r2SCAN+D3(BJ)-ATM predicts that Hf2TiO6 (space group C2/m) (remark: doubtful: it includes the strain energy of another functional's geometry) has a formation energy of -3.56 eV atom⁻¹.
hybrid DFT (HSE06) gives BeZnSeTe (space group R3m) a formation energy of -0.70 eV atom⁻¹.